tetragonal Gd2O2(SeO4) (I-42m, tetragonal) was studied in r2SCAN, where its electrons per atom (filled shells, Gd 5d) equals 1.2, its band centre from the valence band top (filled shells, Gd 5d) equals -2.16 eV, its electrons per atom (filled shells, Gd 4f) equals 7.1, its band centre from the valence band top (filled shells, Gd 4f) equals -2.07 eV, its electrons per atom (filled shells, Se 4p) equals 1.4 and its band centre from the valence band top (filled shells, Se 4p) equals -5.85 eV.